Q: What does DFT-r2SCAN give for Zn on the Ga site next to an interstitial Li atom in monoclinic Ga₂O₃ (in its lowest form at each charge) (remark: not checked against measurements)?
A: The Ω_rel for q = +1 with EF at the valence-band maximum is 8.6 Å³ and the defect relaxation volume in charge state +1 at EF = E_CBM is 15.9 Å³.

Q: What does DD-r2SCAN give for C on the O site next to Ga on the Si site in α-quartz SiO₂ (P3₂21, no. 154) (in its lowest form at each charge) (remark: not checked against measurements)?
A: The relaxation volume in charge state 0 is -0.8 Å³.

Task: estimate the DFT-HSE06 result for F on O's site next to Y on Zr's site in HfZrO4 (Pc) (an ordered alloy, in its lowest form at each charge) (remark: not checked against measurements).
Answer: Ω_rel for q = -2 with EF at the valence-band maximum 10.3 Å³, defect relaxation volume in charge state -2 at EF = E_CBM 6.8 Å³, gradient of formation energy against tensile biaxial strain, (001) plane, charge -2, p-type limit (EF at VBM) -90 meV/% and ∂E_form/∂ε for [100] uniaxial loading with free lateral relaxation, tensile strain positive, charge -2, Fermi energy at the VBM 14 meV/%

Q: What does HSEsol give for Ca on the Ga site next to Fe on the Ga site in wurtzite GaN (P6₃mc, no. 186) (in its lowest form at each charge) (remark: not checked against measurements)?
A: The Ω_rel for q = -1 with EF at the valence-band maximum is 11.5 Å³, the defect relaxation volume in charge state -1 at EF = E_CBM is 5.6 Å³, the gradient of formation energy against tensile biaxial strain, (001) plane, charge -1, p-type limit (EF at VBM) is -250 meV/%, the lowest slope of formation energy vs. tensile strain among defect orientations, uniaxial stress along [100], charge -1, Fermi level at the valence band maximum is -86 meV/% and the maximum strain derivative of the defect formation energy over orientations, uniaxial tension along [100], charge state -1, Fermi level at the VBM is -80 meV/%.

Task: estimate the DFT-r2SCAN result for Si on the Al site next to Si on the Al site in corundum (Al₂O₃) (in its lowest form at each charge) (remark: the pair may not be bound; not checked against measurements).
Answer: Ω_rel for q = +2 with EF at the valence-band maximum -4.0 Å³, defect relaxation volume in charge state +2 at EF = E_CBM 11.9 Å³, gradient of formation energy against tensile biaxial strain, (001) plane, charge +2, p-type limit (EF at VBM) 275 meV/%, lowest slope of formation energy vs. tensile strain among defect orientations, uniaxial stress along [100], charge +2, Fermi level at the valence band maximum 96 meV/% and maximum strain derivative of the defect formation energy over orientations, uniaxial tension along [100], charge state +2, Fermi level at the VBM 99 meV/%

Task: estimate the DFT-PBEsol result for Be on the Ti site in osbornite (TiN) (remark: not checked against measurements).
Answer: Ω_rel -3.1 Å³, slope of the defect formation energy versus biaxial strain in the (001) plane (tensile positive) 93 meV/% and strain coefficient of the formation energy for uniaxial stress along [100], tension positive 39 meV/%

Task: estimate the DFT-HSE06 result for Zr on the Y site next to an Y-site vacancy in C-type Y₂O₃ (in its lowest form at each charge) (remark: not checked against measurements).
Answer: Ω_rel for q = -2 with EF at the valence-band maximum 3.5 Å³, defect relaxation volume in charge state -2 at EF = E_CBM -5.7 Å³, lowest (most negative or least positive) strain derivative of the formation energy among defect orientations, (001) biaxial tension, charge state -2, Fermi level at the valence band maximum -63 meV/%, maximum dE_f/dε over defect orientations for biaxial tensile strain in the (001) plane, q = -2, EF at the VBM -11 meV/%, lowest slope of formation energy vs. tensile strain among defect orientations, uniaxial stress along [110], charge -2, Fermi level at the valence band maximum -64 meV/% and maximum strain derivative of the defect formation energy over orientations, uniaxial tension along [110], charge state -2, Fermi level at the VBM 42 meV/%

Task: estimate the DFT-PBEsol result for an interstitial Ni atom in cuprite Cu₂O (in the lowest form on its migration path) (remark: a rival form or path lies close; not checked against measurements).
Answer: Ω_rel for q = +1 with EF at the valence-band maximum 7.8 Å³ and defect relaxation volume in charge state +1 at EF = E_CBM 10.8 Å³

Task: estimate the DFT-r2SCAN result for O diffusing interstitially in tetragonal Ti₂CN (I4₁/amd, no. 141) (at rest O takes a site of N and pushes that atom out, at the highest saddle for diffusion in three dimensions, O next to 2 C and 4 Ti and 1 N) (remark: rough, from a coarse k-mesh).
Answer: Ω_rel 10.1 Å³

Task: estimate the DFT-r2SCAN result for Hf on Ga's site next to a vacancy of Ga in zinc-blende GaAs (F-43m) (in the lowest form on its migration path) (remark: a rival form or path lies close; this method missed its lab check).
Answer: Ω_rel for q = -2 with EF at the valence-band maximum -3.1 Å³ and defect relaxation volume in charge state -2 at EF = E_CBM -38.5 Å³

Q: What does DFT-r2SCAN give for an interstitial He atom in cubic Al (Fm-3m, no. 225) (most stable site, He next to 6 Al) (remark: rough, from a coarse k-mesh)?
A: The Ω_rel is 10.6 Å³.

Task: estimate the DFT-HSE06 result for Cr on Zn's site in wurtzite ZnO (P63mc) (in its lowest form at each charge) (remark: not checked against measurements).
Answer: Ω_rel for q = +2 with EF at the valence-band maximum 5.6 Å³, defect relaxation volume in charge state +2 at EF = E_CBM 10.8 Å³, gradient of formation energy against tensile biaxial strain, (001) plane, charge +2, p-type limit (EF at VBM) -88 meV/% and ∂E_form/∂ε for [100] uniaxial loading with free lateral relaxation, tensile strain positive, charge +2, Fermi energy at the VBM -25 meV/%

Q: What does DD-r2SCAN give for C on the N site next to a N-site vacancy in sinoite (Si₂N₂O) (in the lowest form on its migration path) (remark: a rival form or path lies close; not checked against measurements)?
A: The relaxation volume in charge state 0 is 1.6 Å³.

Q: What does DFT-HSE06 give for an interstitial Ru atom in anatase TiO₂ (in the lowest form on its migration path) (remark: not checked against measurements)?
A: The Ω_rel for q = +2 with EF at the valence-band maximum is 11.3 Å³ and the defect relaxation volume in charge state +2 at EF = E_CBM is 10.8 Å³.

Task: estimate the DFT-r2SCAN result for Sc on Hf's site next to interstitial H in HfO2 (Pca21) (in its lowest form at each charge) (remark: not checked against measurements).
Answer: relaxation volume in charge state 0 1.7 Å³, biaxial strain coefficient of the formation energy, (001) plane, tensile strain positive, charge state q = 0 -17 meV/% and ∂E_form/∂ε for [100] uniaxial loading with free lateral relaxation, tensile strain positive, charge 0 -5 meV/%

Task: estimate the DFT-HSE06 result for La on the Hf site next to a Si-on-Hf antisite in zircon-type HfSiO₄ (in its lowest form at each charge) (remark: not checked against measurements).
Answer: Ω_rel for q = -2 with EF at the valence-band maximum 21.2 Å³ and defect relaxation volume in charge state -2 at EF = E_CBM 13.3 Å³

Task: estimate the DD-r2SCAN result for C on the N site next to Y on the Al site in wurtzite AlN (in its lowest form at each charge) (remark: the pair may not be bound; not checked against measurements).
Answer: Ω_rel for q = -1 with EF at the valence-band maximum 16.3 Å³, defect relaxation volume in charge state -1 at EF = E_CBM 9.3 Å³, gradient of formation energy against tensile biaxial strain, (001) plane, charge -1, p-type limit (EF at VBM) -583 meV/% and ∂E_form/∂ε for [100] uniaxial loading with free lateral relaxation, tensile strain positive, charge -1, Fermi energy at the VBM -208 meV/%

Q: What does DFT-HSE06 give for Be on the Al site next to Te on the As site in zinc-blende AlAs (in its lowest form at each charge) (remark: not checked against measurements)?
A: The relaxation volume in charge state 0 is -0.9 Å³, the biaxial strain coefficient of the formation energy, (001) plane, tensile strain positive, charge state q = 0 is 4 meV/%, the rate of change of the formation energy with uniaxial-stress tensile strain along [110], q = 0, lowest value over orientations is 0 meV/% and the rate of change of the formation energy with uniaxial-stress tensile strain along [110], q = 0, highest value over orientations is 4 meV/%.

Q: What does DFT-r2SCAN give for Zr on the La site next to an interstitial H atom in hexagonal La₂O₃ (P-3m1, no. 164) (in its lowest form at each charge) (remark: not checked against measurements)?
A: The Ω_rel for q = +2 with EF at the valence-band maximum is 3.1 Å³, the defect relaxation volume in charge state +2 at EF = E_CBM is 3.7 Å³, the gradient of formation energy against tensile biaxial strain, (001) plane, charge +2, p-type limit (EF at VBM) is 122 meV/%, the lowest slope of formation energy vs. tensile strain among defect orientations, uniaxial stress along [100], charge +2, Fermi level at the valence band maximum is -10 meV/% and the maximum strain derivative of the defect formation energy over orientations, uniaxial tension along [100], charge state +2, Fermi level at the VBM is 40 meV/%.

Task: estimate the DFT-r2SCAN result for Br trapped at a vacancy in W (Pm-3n) (the lowest of the inequivalent W sites, Br next to 10 W) (remark: rough, from a coarse k-mesh).
Answer: Ω_rel 2.1 Å³

Q: What does DFT-r2SCAN give for interstitial O next to a vacancy of Lu in Al2Lu (Fd-3m)?
A: The point-defect relaxation volume from a 192-site supercell calculation is 1.7 Å³, the shortest defect–Al distance is 1.85 Å, the O–vacancy-centre distance is 1.89 Å and the net atomic charge of the O defect atom from Bader analysis is -1.71 e.

Task: estimate the DD-r2SCAN result for Mg on Al's site next to a vacancy of O in rhombohedral LaAlO3 (R-3c) (in its lowest form at each charge) (remark: rough, as the host's stress is far from linear; not checked against measurements).
Answer: Ω_rel for q = +1 with EF at the valence-band maximum 4.6 Å³, defect relaxation volume in charge state +1 at EF = E_CBM 3.2 Å³, gradient of formation energy against tensile biaxial strain, (001) plane, charge +1, p-type limit (EF at VBM) -84 meV/%, lowest slope of formation energy vs. tensile strain among defect orientations, uniaxial stress along [100], charge +1, Fermi level at the valence band maximum -33 meV/% and maximum strain derivative of the defect formation energy over orientations, uniaxial tension along [100], charge state +1, Fermi level at the VBM -11 meV/%

Q: What does DFT-r2SCAN give for Br diffusing interstitially in hexagonal WC (P-6m2, no. 187) (at rest Br takes a site of C and pushes that atom out, at the highest saddle for diffusion within the (001) plane, Br next to 3 C and 6 W, host C displaced off the lattice sites) (remark: rough, from a coarse k-mesh)?
A: The Ω_rel is 21.7 Å³.

Q: What does DFT-r2SCAN give for I at a vacancy trap on the Si sublattice of cubic Ni₃Si (Pm-3m, no. 221) (I next to 12 Ni) (remark: rough, from a coarse k-mesh)?
A: The Ω_rel is 10.9 Å³.